Computed values

According to hybrid DFT (HSE06), a (100) slab of ordered Mg$_{0.6}$Zn$_{0.4}$ in #71 (film thickness 8.8 Å) has a vacuum work function of 4.0 eV.
According to BLYP, a (100) slab of Ca$_2$Zn$_3$ in #71 (film thickness 4.4 Å) has a vacuum work function of 1.8 eV.